crystal, theory, remark, ω_max(Γ) [cm⁻¹], experiment
cyclohexaselenium (Se), r²SCAN+D3(BJ), without LO-TO splitting, 246, "Se (trigonal, P3121): highest zone-centre phonon = 237 cm⁻¹ (A1 Raman)"